First-principles data

Formula; Symmetry; System; Functional; Result
tetragonal Ta4Ru5Al; P4/mmm; -; rSCAN; theoretical band gap Eg 0.00 eV
monoclinic Ti6Si2BC; C2/m; +2% biaxial strain in the (001) plane, other dimensions held; MACE-MPA-0 (machine-learned potential); "E_strain 11.64 meV per atom; mean in-plane stress (negative in compression) 6.574 GPa"